Computed values

According to r2SCAN, one chromium and one silicon atom with their lattice sites swapped in zirconium chromium silicide (ZrCrSi₂) [Pbam, orthorhombic] (charge: 0) has a site-exchange energy for two neighboring atoms of 2.01 eV.